Simulation summary

Compound	Functional	Remark	Minimum bond length from adsorbed-species iridium to surface aluminum [angstrom]	Shortest iridium-iridium bond from adsorbate to surface [angstrom]	Minimum bond length from adsorbed-species iodine to surface iridium [angstrom]	Minimum bond length from adsorbed-species iodine to surface aluminum [angstrom]	d_max(Ir-I) within the adsorbate [angstrom]
IrI3 adsorbed on Al/Ir-terminated IrAl(110)	rev-vdW-DF2	some starts fell apart, so it may be short-lived	2.38	2.92	2.75	3.05	2.87